DFT results

Formula & Functional & Remark & Shortest bond from adsorbate Al to surface Al [Å] & Closest C(ads)–Al(surf) contact [Å] & Length of the longest Al-C bond within the adsorbed species [Å] & max. C-C bond length (adsorbate) [Å] \\
\hline
Al(CH2CHCH2)(C2H5) adsorbed on Al-terminated NiAl(100) & rev-vdW-DF2 & some starts fell apart, so it may be short-lived & 2.72 & 2.03 & 2.44 & 1.55 \\
Al(CH3CH(CH2)CH3)2(CH2CHCH2) adsorbed at the Al termination of Ni2Al3(10-11) & rev-vdW-DF2 & some starts fell apart, so it may be short-lived & 2.74 & 2.04 & 2.31 & 1.55 \\